{"compound": "Ba9Ca3La4Fe8O30", "space_group": "P1", "system": "(100) surface", "method": "r2SCAN+U", "remark": "may be polar", "specific surface energy [J m-2]": 1.20}
{"compound": "ScTaFe2", "space_group": "Fm-3m", "system": "(221) surface", "method": "DFT (r2SCAN)", "specific surface energy [J m-2]": 2.24}
{"compound": "HgTe", "space_group": "F-43m", "system": "(210) surface", "method": "r2SCAN+rVV10", "specific surface energy [J m-2]": 0.35}
{"compound": "Sc2Hf3Ir3Cu2Sn2Sb3", "space_group": "R3m", "system": "(0001) surface", "method": "DFT (r2SCAN)", "remark": "may be polar", "specific surface energy [J m-2]": 1.59}
{"compound": "Ag2CdSnSe2S2", "space_group": "Pc", "system": "(230) surface", "method": "r2SCAN+rVV10", "remark": "perhaps lowered by a distortion", "specific surface energy [J m-2]": 0.44}
{"compound": "Al3C", "space_group": "R-3m", "system": "(10-17) surface", "method": "r2SCAN+rVV10", "specific surface energy [J m-2]": 1.51}
{"compound": "beta-Y2Si2O7", "space_group": "C2/m", "system": "(20-1) surface", "method": "DFT (r2SCAN)", "specific surface energy [J m-2]": 1.24}
{"compound": "PtTe", "space_group": "P63/mmc", "system": "(10-11) surface", "method": "DFT (r2SCAN)", "specific surface energy [J m-2]": 0.38}
{"compound": "Te7O6F30", "space_group": "P-1", "system": "(1-11) surface", "method": "r2SCAN+rVV10", "specific surface energy [J m-2]": 0.15}
{"compound": "realgar (As4S4)", "system": "(101) surface", "method": "r2SCAN+rVV10", "specific surface energy [J m-2]": 0.19}
{"compound": "PbCd14Te16", "space_group": "P-42m", "system": "(104) surface", "method": "r2SCAN+rVV10", "remark": "may be polar", "specific surface energy [J m-2]": 0.39}
{"compound": "Ni3IrGe4", "space_group": "Pm", "system": "(001) surface, spin polarization neglected", "method": "r2SCAN+rVV10", "specific surface energy [J m-2]": 1.92}